Simulation summary

[transition-state theory on HSE06-D3(BJ)//r2SCAN+rVV10 (no better than guessing on published processes)] bare Si0.5Ge0.5(100), with buckled dimers (p(2×2)) versus amorphous SiO2 with 4.1 OH per nm², initial uptake of SiH4 with no inhibitor, p_precursor = 10 Pa (remark: r2SCAN+rVV10 missed its lab check on sticking probabilities; first steps on ideal surfaces, not a film's selectivity; one patch of a glass that a learned potential made; the slab has a lower form; this approach missed its lab check on selectivity): log10 of the uptake rate on bare SiGe over that on SiO2 (400 °C) = 9.6, log10 of the uptake rate on bare SiGe over that on SiO2 (500 °C) = 8.0